{"formula": "(100)-oriented Si slab with a 2×1 reconstruction and every dimer atom singly terminated by F", "case": "one impact of a neutral 5 eV H atom, normal incidence at 0 K, aimed 0.1 Å off the highest Si, the path missing an F 1.5 Å above the top by 0.59 Å and a top-level Si by 0.10 Å", "xc": "r2SCAN molecular dynamics", "remark": "not checked against measurements; one trajectory, not a mean", "residual broken-bond count in the slab": 0.00}